Simulation summary

Crystal & Space group & System & Method & Remark & Result & observed \\
\hline
triclinic AuI$_3$ (auric iodide) & P$\bar{1}$ & - & r²SCAN+rVV10 shifted to the HSE06 gap & - & 589 nm absorption coefficient due to k-conserving transitions 35 per μm & - \\
orthorhombic KVO$_3$ (potassium vanadium trioxide) & Pbcm & - & r²SCAN0 & - & formation energy from the elements -2.54 eV atom⁻¹ & formation enthalpy = -1170 kJ/mol (orthorhombic) \\
Bi2MgSe4 & R-3m & interstitial H & HSE & - & (+1/−1) level relative to the valence band maximum 0.90 eV; (+1/−1) level's depth below the conduction band minimum 0.30 eV & - \\
cubic PbTe(100)/rhombohedral CdCl$_2$(0001) heterointerface & - & - & r²SCAN+rVV10 with HSE06 band edges & this method missed its lab check & band offset CBM(film) − CBM(substrate) -0.47 eV & - \\